Simulation summary

[r2SCAN+rVV10] SrNi2Ga2 (Cmme, no. 67): N(E) within ~0.4 eV of EF = 0.582 states/eV per atom
[SevenNet-l3i5+D3(BJ) (machine-learned potential)] K7NbAs4 (Pmn21), neutral K vacancy (3-fold site), 24-atom cell, from the pure elements: formation enthalpy = 1.11 eV